Simulation summary

compound; case; theory; remark; result
near-interface Ti_Ga plus H in an a-HfO2/a-InGa3Zn2O8 stack; 3.0 Å deep in a-InGa3Zn2O8, measured from interface 1; HSE06; "one site in one model; includes a wider rearrangement of the stack; not checked against measurements"; ΔE_pass relative to H2 molecules, EF at mid-gap of a-InGa3Zn2O8 (negative = exothermic) -2.14 eV
an O vacancy with added 2 H near the interface of amorphous SiO2 on amorphous InGaZnO4 (model 2); 1.8 Å into the amorphous SiO2 from interface 2; HISS; "one site in one model; the passivant doesn't stay bonded at the defect; its depth differs with its charge; not checked against measurements"; ΔE_pass relative to H2 molecules, EF at mid-gap of a-InGaZnO4 (negative = exothermic) -2.61 eV
near-interface N_O plus H in an a-Al2O3/a-InGaZnO4 stack; 2.7 Å deep in a-InGaZnO4, measured from interface 2; HISS; "one site in one model; includes a wider rearrangement of the stack; an unsure charge correction; its depth differs with its charge; not checked against measurements"; ΔE_pass relative to H2 molecules, EF at mid-gap of a-InGaZnO4 (negative = exothermic) -2.21 eV
O vacancy with added H near the amorphous Al2O3/amorphous InGa3Zn2O8 interface; 1.1 Å deep in a-InGa3Zn2O8, measured from interface 1; HISS; "one site in one model; a lower structure may be missing; the passivant doesn't stay bonded at the defect; includes a wider rearrangement of the stack; an unsure charge correction; not checked against measurements"; ΔE_pass relative to H2 molecules, EF at mid-gap of a-InGa3Zn2O8 (negative = exothermic) -2.28 eV